Simulation summary

(110) Y2AgSe surface (Cmcm), 7.8 Å thick film by r²SCAN+SOC → density of states within about 0.2 eV of the Fermi level 0.794 states/eV per atom
WOF3 (Cmcm) by MS-PBEl → density of states within about 0.2 eV of the Fermi level 0.790 states/eV per atom